Within r²SCAN, the (210) surface of BaV4O6 (space group P4/mmm) is found to have an E_surf of 1.44 J/m².
Within GGA-PBEsol, the Ir5Ta4As5 (1 2 1) surface (space group I-4) (remark: may be polar) is found to have an E_surf of 1.87 J/m².
Within r²SCAN, the FeMn2Ge (1 1 0) surface (space group I-4m2) is found to have an E_surf of 1.81 J/m².
Within r²SCAN, the NbK4B3N6 (3 2 1) surface (space group Im-3m) (remark: perhaps lowered by a distortion) is found to have an E_surf of 0.18 J/m².